Calculations on one H atom on free-standing monolayer h-BN with a Stone-Wales defect (the relaxed defect's two sides differ, and one is called the upper) with r²SCAN+rVV10 (remark: r2SCAN+rVV10 missed the one such barrier measured; the atom heals the defect) yield an energy relative to the free atom (at the transition state for passing through) of 0.35 eV, an energy relative to ½ H2 (at the transition state for passing through) of 2.68 eV and an energy relative to an adatom on the pristine sheet (at the transition state for passing through) of 0.42 eV.